Compound & Space group & Case & Theory & Remark & Apparent carrier concentration from the magnitude of the mean Hall coefficient at 295 K [×10²² cm⁻³] & Ratio of Hall mobility to mean free path (in nm) at 295 K [cm²/Vs] \\
\hline
rhombohedral Ga7Cs & R-3m, #166 & r2SCAN-relaxed structure & r2SCAN + Boltzmann transport with a constant mean free path & this method missed its lab check; so anisotropic that a polycrystal's value can lie far from the mean & 0.113 & 11.2 \\
orthorhombic Ni5LaP3 & Cmcm, #63 & crystal structure from r2SCAN, cell edges a, c, b in order of increasing length & PBEsol + Boltzmann transport with a constant mean free path & the same calculation in r2SCAN missed its lab check & 3.77 & 0.935 \\
orthorhombic PdTiSi & Pnma, #62 & r²SCAN meta-GGA geometry, axes labelled c, a, b from longest to shortest & r2SCAN + Boltzmann transport with a constant mean free path & this method missed its lab check & 0.127 & 4.64 \\
Ni2VGa & Fm-3m & r2SCAN structure & LAK + Boltzmann transport with a constant mean free path & the same calculation in r2SCAN missed its lab check; the lattice has imaginary phonons at 295 K in one or more functionals & 2.43 & 2.32 \\
pyrochlore bismuth iridate & - & r2SCAN-relaxed structure & HSE06 + Boltzmann transport with a constant mean free path & the same calculation in r2SCAN missed its lab check & 1.53 & 1.77 \\
La3InC & Pm-3m & r2SCAN structure & r2SCAN + Boltzmann transport with a constant mean free path & this method missed its lab check; the bands' parts of the mean Hall coefficient nearly cancel, so unequal scattering could change even its sign & 1.09 & 1.50 \\
cubic Ir4Ca3Ge4 & I-43m, #217 & r2SCAN-relaxed structure & r2SCAN + Boltzmann transport with a constant mean free path & this method missed its lab check; the bands' parts of the mean Hall coefficient nearly cancel, so unequal scattering could change even its sign & 3.08 & 0.667 \\
W3NiB3 & Cmcm & r2SCAN structure, axes a < b < c & HSE06 + Boltzmann transport with a constant mean free path & the same calculation in r2SCAN missed its lab check & 2.54 & 1.65 \\
C11b PdTi2 & - & r2SCAN-relaxed structure & LAK + Boltzmann transport with a constant mean free path & the same calculation in r2SCAN missed its lab check & 16.2 & 0.345 \\
cubic Cu4MgY & F-43m, #216 & r2SCAN-relaxed structure & LAK + Boltzmann transport with a constant mean free path & the same calculation in r2SCAN missed its lab check & 11.5 & 0.409 \\
cubic SnNi4Lu & F-43m, #216 & r2SCAN-relaxed structure & r2SCAN with spin–orbit coupling + Boltzmann transport with a constant mean free path & the same calculation in r2SCAN missed its lab check & 7.52 & 0.521 \\
LiGe & I41/amd & r2SCAN structure & HSE06 + Boltzmann transport with a constant mean free path & the same calculation in r2SCAN missed its lab check & 1.21 & 2.73 \\
IrTe2 & C2/m & r2SCAN structure, axes b < c < a & LAK + Boltzmann transport with a constant mean free path & the same calculation in r2SCAN missed its lab check; so anisotropic that a polycrystal's value can lie far from the mean & 2.44 & 0.442 \\
B31 nickel monosilicide & - & r²SCAN meta-GGA geometry, axes labelled c, a, b from longest to shortest & LAK + Boltzmann transport with a constant mean free path & the same calculation in r2SCAN missed its lab check & 7.09 & 0.695 \\
orthorhombic Tl11Cd2Rb5 & Amm2, #38 & crystal structure from r2SCAN, cell edges a, c, b in order of increasing length & r2SCAN with spin–orbit coupling + Boltzmann transport with a constant mean free path & the same calculation in r2SCAN missed its lab check; may not be converged; so anisotropic that a polycrystal's value can lie far from the mean & 0.0686 & 7.87 \\
orthorhombic ScNiAl2 & Cmcm, #63 & crystal structure from r2SCAN, cell edges a, c, b in order of increasing length & r2SCAN + Boltzmann transport with a constant mean free path & this method missed its lab check; so anisotropic that a polycrystal's value can lie far from the mean & 2.75 & 1.43 \\
B19′ CuZr & - & structure optimized with r2SCAN, axes chosen so that c > b > a & HSE06 + Boltzmann transport with a constant mean free path & the same calculation in r2SCAN missed its lab check; the lattice has imaginary phonons at 295 K in one or more functionals; the mean Hall coefficient's sign depends on the scattering that is assumed & 9.58 & 0.390 \\
Zr5Sn4 & P63/mcm & r2SCAN structure & r2SCAN with spin–orbit coupling + Boltzmann transport with a constant mean free path & the same calculation in r2SCAN missed its lab check; so anisotropic that a polycrystal's value can lie far from the mean & 1.54 & 1.67 \\
B2 AuSc & - & r2SCAN-relaxed structure & LAK + Boltzmann transport with a constant mean free path & the same calculation in r2SCAN missed its lab check; the lattice has imaginary phonons at 295 K in one or more functionals & 10.9 & 0.606 \\
orthorhombic In4PdCa & Cmcm, #63 & crystal structure from r2SCAN, cell edges a, c, b in order of increasing length & LAK + Boltzmann transport with a constant mean free path & the same calculation in r2SCAN missed its lab check & 2.71 & 1.41 \\
tetragonal Pb2Pd & I4/mcm, #140 & r2SCAN-relaxed structure & LAK + Boltzmann transport with a constant mean free path & the same calculation in r2SCAN missed its lab check & 4.12 & 1.23 \\
hexagonal Re2N & P6_3/mmc, #194 & r2SCAN-relaxed structure & r2SCAN with spin–orbit coupling + Boltzmann transport with a constant mean free path & the same calculation in r2SCAN missed its lab check & 4.65 & 1.20 \\
antiperovskite TlY3C & Pm-3m, #221 & r2SCAN-relaxed structure & LAK + Boltzmann transport with a constant mean free path & the same calculation in r2SCAN missed its lab check; its Fermi surface is small, so slight doping could change this greatly & 0.0284 & 7.15 \\
cubic In2RhLi & Fm-3m, #225 & r2SCAN-relaxed structure & LAK + Boltzmann transport with a constant mean free path & the same calculation in r2SCAN missed its lab check & 7.80 & 0.841 \\
trigonal Al3Pt2 & P-3m1, #164 & r2SCAN-relaxed structure & PBEsol + Boltzmann transport with a constant mean free path & the same calculation in r2SCAN missed its lab check & 1.43 & 2.56 \\
orthorhombic Rh3La2Si5 & Ibam, #72 & after r2SCAN structural relaxation, unit cell with c < a < b & LAK + Boltzmann transport with a constant mean free path & the same calculation in r2SCAN missed its lab check & 1.40 & 1.75 \\
lacunar spinel Ta4GaSe8 & - & r2SCAN-relaxed structure & LAK + Boltzmann transport with a constant mean free path & the same calculation in r2SCAN missed its lab check & 0.530 & 2.48 \\
tetragonal Pd2BaSb2 & I4/mmm, #139 & r2SCAN-relaxed structure & r2SCAN with spin–orbit coupling + Boltzmann transport with a constant mean free path & the same calculation in r2SCAN missed its lab check; without dispersion, so weakly bound layers or chains may lie too far apart & 15.9 & 0.243 \\
MgAl2 & I41/amd & r2SCAN structure & PBEsol + Boltzmann transport with a constant mean free path & the same calculation in r2SCAN missed its lab check & 29.5 & 0.287 \\
IrIn3 & Pnma & r2SCAN structure, axes c < a < b & HSE06 + Boltzmann transport with a constant mean free path & the same calculation in r2SCAN missed its lab check & 2.97 & 0.946 \\
hexagonal NaTl (sodium thallide) & P6_3/mmc, #194 & r2SCAN-relaxed structure & PBEsol + Boltzmann transport with a constant mean free path & the same calculation in r2SCAN missed its lab check; so anisotropic that a polycrystal's value can lie far from the mean & 0.144 & 11.2 \\
ZrNi2Al5 & I4/mmm & r2SCAN structure & LAK + Boltzmann transport with a constant mean free path & the same calculation in r2SCAN missed its lab check; so anisotropic that a polycrystal's value can lie far from the mean & 2.77 & 1.33 \\